Computed values

crystal	space group	system	method	remark	lowest optical phonon at the zone centre (negative if imaginary) [cm⁻¹]
intermetallic CrCu<sub>5</sub>	Cmmm, No. 65	-	MACE-MPA-0 (machine-learned potential)	not the ground state	137.7
Zn<sub>2</sub>Hg<sub>4</sub>Se<sub>5</sub>Te	P3m1, No. 156	ε<sub>biax</sub> = +3% in the (10-10) plane	PET-MAD-S 1.6 (machine-learned potential)	-	17.75
intermetallic YScZn<sub>2</sub>	P4/mmm, No. 123	-	PET-MAD-S 1.6 (machine-learned potential)	-	107.0
A15 Ta<sub>3</sub>Au	Pm-3n, No. 223	[001] axis strained uniaxially by -0.5%	DFT-HSE06	-	79.20